crystal  space group  functional  remark  result
MgZn₃S₃Se  #160  PET-OMat-S (machine-learned potential)  -  average volume per atom 21.8 Å^3/atom
Cd₂Cu₃S₃Se₂  #160  MACE-MPA-0 (machine-learned potential)  without LO-TO splitting  highest Γ-point phonon frequency 297 cm⁻¹